First-principles data

* C6H7N3OS in P21/c, at 1 GPa: HSE06+D3 calculated direct gap Eg,dir 3.338 eV
* C4H4N8O2 in P21/c: rev-vdW-DF2 calculated direct gap Eg,dir 2.274 eV
* SbSe2 in C2/m, monoclinic, -1% biaxial strain in the (001) plane: GW (G0W0@r2SCAN) calculated direct gap Eg,dir 1.492 eV
* ordered CdPb2I5.5Br0.5 in Pm, monoclinic, on the lattice of Sr2Pb4I11Br: DD-r2SCANH+SOC calculated direct gap Eg,dir 2.676 eV
* MoCaBa2O6 in I4/m, tetragonal: DFT-r2SCAN calculated direct gap Eg,dir 2.592 eV
* WCl3Br in C2/m, monoclinic, at 1 GPa: PBE0 calculated direct gap Eg,dir 1.971 eV
* Ca2Ta2O7 in Fd-3m, -0.5% uniaxial strain along [110]: DD-RSH-CAM calculated direct gap Eg,dir 4.554 eV
* zinc telluride (ZnTe) in P6422, hexagonal, -3.6% biaxial strain in the (11-20) plane: QSGW calculated direct gap Eg,dir 1.638 eV; vs lab value: unstrained ZnTe (F-43m): band gap = 2.26 eV (298 K)
* Sn2SrRb2S4 in C2/m, monoclinic, +2% biaxial strain in the (001) plane, other dimensions held: evGW@r2SCAN calculated direct gap Eg,dir 2.187 eV
* PbBa2Te3 in P-3m1, trigonal, +2% biaxial strain in the (0001) plane, other dimensions held: DFT-HSE06 calculated direct gap Eg,dir 2.207 eV, directionally averaged hole effective mass (harmonic mean) 0.651 m0, energy difference ΔE with respect to the unstrained lattice 6.826 meV atom⁻¹, direction-averaged in-plane stress σip (positive for tension) 1.361 GPa
* Cs2Au2HfSe4 in C222: DD-RSH-CAM calculated direct gap Eg,dir 2.743 eV
* CrLiKO4 in I-4, tetragonal, +2% biaxial strain in the (001) plane: r2SCAN+rVV10 calculated direct gap Eg,dir 3.420 eV
* ZrCaSiGeO7 in P1, triclinic, -1.6% biaxial strain in the (001) plane: HSEsol calculated direct gap Eg,dir 6.424 eV
* C4H8N2S2 in C2/c, monoclinic, at 4 GPa: HSE06+D3 calculated direct gap Eg,dir 5.056 eV
* B5SbAs4 in R3m, rhombohedral: GW (G0W0@r2SCAN) calculated direct gap Eg,dir 2.536 eV
* ordered AlP0.2As0.6Sb0.2 in Imm2, orthorhombic: optB86b-vdW calculated direct gap Eg,dir 1.148 eV